Computed values

DFT (r2SCAN) gives trigonal Co2Al2Si [P-3m1, trigonal] an a-axis lattice constant of 3.862 Å and a lattice parameter c of 4.904 Å.
DFT (r2SCAN) gives In substituting for Sn (5-fold site) in CaRhIrSn2 [P4/nmm] (25% In) an a-axis lattice constant of 4.529 Å, a lattice parameter c of 10.59 Å, a ⟨dNN⟩ (dopant site, 5-fold coordination) of 2.637 Å and a relative change in volume per atom of 0.852 %.
DFT (r2SCAN) gives monoclinic LaMnOTe2 [C2/m, monoclinic] (remark: not the ground state) an a-axis lattice constant of 12.30 Å, a b of 4.129 Å and a lattice parameter c of 9.195 Å.
DFT (r2SCAN) predicts that the point defect Ba_Rb (9-fold site) in triclinic RbBr4 [P1, triclinic] (1 of 6 replaced) has an a-axis lattice constant of 5.735 Å, a b of 7.385 Å, a lattice parameter c of 9.199 Å, a ⟨dNN⟩ (dopant site, 9-fold coordination) of 3.477 Å and a relative change in volume per atom of -0.744 %.
DFT (r2SCAN) predicts that the point defect S_P (site 2 of 2) in triclinic Ga2NP [P1, triclinic] (1 of 8 replaced) has an a-axis lattice constant of 3.540 Å, a b of 6.067 Å, a lattice parameter c of 6.126 Å, a ⟨dNN⟩ (dopant site, 4-fold coordination) of 2.389 Å and a relative change in volume per atom of 0.588 %.
DFT (r2SCAN) gives hexagonal Zr4AuGaN2 [P-6m2, hexagonal] an a-axis lattice constant of 3.287 Å and a lattice parameter c of 13.95 Å.
DFT (r2SCAN) gives rhombohedral Pd4Ga3Ge [R3, rhombohedral] an a-axis lattice constant of 6.986 Å and a lattice parameter c of 8.467 Å.
DFT (r2SCAN) gives the point defect Ge_As (9-fold site) in hexagonal SrRh6As4 [P-6m2, hexagonal] (1 of 12 replaced) an a-axis lattice constant of 7.241 Å, a lattice parameter c of 3.832 Å, a ⟨dNN⟩ (dopant site, 9-fold coordination) of 2.533 Å and a relative change in volume per atom of -0.126 %.
DFT (r2SCAN) gives the point defect Tl_Al (site 2 of 3) in tetragonal La2PtCu3Al4 [P-4m2, tetragonal] (1 of 16 replaced) an a-axis lattice constant of 4.307 Å, a lattice parameter c of 10.31 Å, a ⟨dNN⟩ (dopant site, 4-fold coordination) of 2.655 Å and a relative change in volume per atom of 1.141 %.
DFT (r2SCAN) predicts that the point defect Ti_Ca in tetragonal Ca2ScRh7P3 [I-4m2, tetragonal] (1 of 4 replaced) has an a-axis lattice constant of 3.978 Å, a lattice parameter c of 25.98 Å, a ⟨dNN⟩ (dopant site, 15-fold coordination) of 3.001 Å and a relative change in volume per atom of -1.978 %.
DFT (r2SCAN) gives the point defect Au_Hf in tetragonal strontium hafnium oxide (1 of 8 replaced) an a-axis lattice constant of 5.755 Å, a lattice parameter c of 8.237 Å, a ⟨dNN⟩ (dopant site, 6-fold coordination) of 2.086 Å and a relative change in volume per atom of -0.246 %.
DFT (r2SCAN) gives the point defect Bi_Hg in rhombohedral SrHgO2 [R-3m, rhombohedral] (1 of 7 replaced) an a-axis lattice constant of 3.854 Å, a lattice parameter c of 19.05 Å, a ⟨dNN⟩ (dopant site, 2-fold coordination) of 2.075 Å and a relative change in volume per atom of 0.302 %.
DFT (r2SCAN) predicts that the point defect Sb_Si (site 5 of 5) in tetragonal VMo4Si10 [I4/mmm, tetragonal] (10% Sb doping) has an a-axis lattice constant of 3.229 Å, a lattice parameter c of 39.91 Å, a ⟨dNN⟩ (dopant site, 10-fold coordination) of 2.836 Å and a relative change in volume per atom of 5.038 %.
DFT (r2SCAN) predicts that Sn substituting for P in Ga3AlP2As2 [Fmm2] (1 in 8) has an a-axis lattice constant of 7.941 Å, a b of 7.892 Å, a lattice parameter c of 11.25 Å, a ⟨dNN⟩ (dopant site, 4-fold coordination) of 2.581 Å and a relative change in volume per atom of 2.402 %.
DFT (r2SCAN) predicts that the point defect P_C in rhombohedral Y5C [R-3m, rhombohedral] (1 of 4 replaced) has an a-axis lattice constant of 3.654 Å, a lattice parameter c of 45.45 Å, a ⟨dNN⟩ (dopant site, 6-fold coordination) of 2.664 Å and a relative change in volume per atom of 2.936 %.
DFT (r2SCAN) predicts that tetragonal Fe6CoGe [P4/mmm, tetragonal] has an a-axis lattice constant of 4.068 Å and a lattice parameter c of 5.736 Å.